First-principles data

amorphous InGaZnO4 with a low mass density of 5.24 g cm⁻³, O atom (bonded to 1 In, 1 Ga and 2 Zn at 1.87 to 2.24 Å), quenched sample no. 8, free of defects / HSE06 on r2SCAN geometries (remark: such values missed their lab check; a learned potential made the glass) / quadrupole coupling C_Q of ¹⁷O -2.58 MHz
rearranged form of amorphous SiO2 with F, one impact of a neutral 35 eV Ar atom, target at 0 K, bombarded at normal incidence, line of incidence 0.56 Å from F (1.4 Å below the surface) and 0.92 Å from Si (2.3 Å below), depth zero at the highest host atom, negative on the vacuum side / r2SCAN molecular dynamics (remark: the total energy wasn't well conserved; one trajectory, not a mean; a learned potential made the glass) / kinetic energy of the projectile (at 37.8 fs) 3.53 eV / kinetic energy of the projectile (at 53.8 fs) 3.20 eV / kinetic energy of the projectile (at 122.9 fs) 0.77 eV / kinetic energy of the projectile (at 211.4 fs) 0.93 eV / kinetic energy of the projectile (at 327.9 fs) 0.32 eV / kinetic energy of the projectile (at 453.9 fs) 0.36 eV